With transition-state theory on PBE0-D3(BJ), we obtain for the gas-phase reaction Al(OiPr)3 + NH3 → Al(NH2)(OiPr)2 + iPrOH (remark: not checked against measurements; the saddle lies below the separated products; the reactants first form a complex; the barrier from the reactants' complex may be much higher) a log10 of the rate per molecule in s⁻¹ under 100 Pa of the co-reactant (200 °C) of 5.1, a log10 of the rate per molecule in s⁻¹ under 100 Pa of the co-reactant (300 °C) of 6.0 and a log10 of the rate per molecule in s⁻¹ under 100 Pa of the co-reactant (400 °C) of 5.5. Calculations on the gas-phase reaction GaMe3 + NH3 → GaMe2(NH2) + CH4 with transition-state theory on PBE0-D3(BJ) (remark: not checked against measurements; the barrier from the reactants' complex may be much higher) yield a log10 of the rate per molecule in s⁻¹ under 100 Pa of the co-reactant (200 °C) of -4.4, a log10 of the rate per molecule in s⁻¹ under 100 Pa of the co-reactant (300 °C) of -3.1 and a log10 of the rate per molecule in s⁻¹ under 100 Pa of the co-reactant (400 °C) of -2.2. Calculations on the gas-phase reaction Co(MeCp)(C2H4)2 + H2 → CoH(C2H4)2 + MeCpH with transition-state theory on ωB97M(2)//PBE0-D3(BJ) (remark: not checked against measurements; the saddle lies below the separated products; far from the other functionals; a ground state's spin is unsure; the products need a change of spin; a lower saddle may have been missed; oxidative addition wasn't searched) yield a log10 of the rate per molecule in s⁻¹ under 100 Pa of the co-reactant (200 °C) of -27.7, a log10 of the rate per molecule in s⁻¹ under 100 Pa of the co-reactant (300 °C) of -22.0 and a log10 of the rate per molecule in s⁻¹ under 100 Pa of the co-reactant (400 °C) of -17.9. Calculations on the gas-phase reaction Ge(NEtMe)4 + HF → GeF(NEtMe)3 + HNEtMe with transition-state theory on PBE0-D3(BJ) (remark: not checked against measurements; the reactants first form a complex; the barrier from the reactants' complex may be much higher) yield a log10 of the rate per molecule in s⁻¹ under 100 Pa of the co-reactant (200 °C) of 2.3, a log10 of the rate per molecule in s⁻¹ under 100 Pa of the co-reactant (300 °C) of 2.4 and a log10 of the rate per molecule in s⁻¹ under 100 Pa of the co-reactant (400 °C) of 2.4.